Computed values

wet-etch reaction in which liquid water breaks the Si-Si bond of silicon modeled as a SiH(SiH3)2-SiH3 cluster, 1 further explicit water, in pure water, direct path with no adduct
functional: ωB97M-V/SMD//B3LYP-D4
remark: this method missed its lab check
relative electronic energy of the pre-reactive complex (separated reactants set to zero): -14.6 kJ mol⁻¹
electronic energy of the post-reactive complex measured from the reactants at infinite separation: -64.9 kJ mol⁻¹